Calculated properties

| Crystal | Space group | System | Theory | Remark | Result |
|---|---|---|---|---|---|
| orthorhombic Al13 Cd1 Co2 | Amm2, orthorhombic | +1% biaxial strain in the (001) plane | CHGNet 0.3.0 (machine-learned potential) | doubtful: it relaxed to a cell whose proportions differ from the given one's by over 8% | E_strain 0.702 meV/atom; mean biaxial stress (tension positive) 0.654 GPa |
| trigonal Pb2 S1 Se1 Te2 Zn2 | P3m1, trigonal | - | optB88-vdW+U | - | volume per atom 33.2 Å^3/atom |
| cubic Na2O (sodium oxide) | Pn-3m, cubic | - | DFT-PBE | - | elastic stiffness coefficient c11 26.06 GPa; elastic stiffness coefficient c12 30.05 GPa; elastic stiffness coefficient c44 14.07 GPa |
| rock-salt HfN | Fm-3m | - | DFT-PBE | - | density of electronic states g(E) within roughly 0.2 eV on either side of the Fermi level 0.312 states/eV per atom; average Fermi velocity 10.70 10⁵ m/s |
| cubic Cu1 Ti1 | Pm-3m, cubic | on the lattice of CuZr | DFT-PBE | doubtful | density of electronic states g(E) within roughly 0.2 eV on either side of the Fermi level 0.869 states/eV per atom; spin polarization P close to the Fermi level 4.95 % |
| high quartz (silica) | - | -0.5% uniaxial strain along [0001] | BKS (force field) | - | E_strain 0.109 meV/atom; stress along the uniaxial loading direction (positive for tension) -0.506 GPa |
| NaYF4 | R-3m | +1.5% uniaxial strain along [0001] | DFT-PBE | without LO-TO splitting | maximum zone-center phonon frequency (no LO-TO splitting) 431 cm-1 |
| AlNbO4 | Pbcn | +2.4% biaxial strain in the (001) plane | r²SCAN+D3(BJ)-ATM | without LO-TO splitting | maximum zone-center phonon frequency (no LO-TO splitting) 833 cm-1 |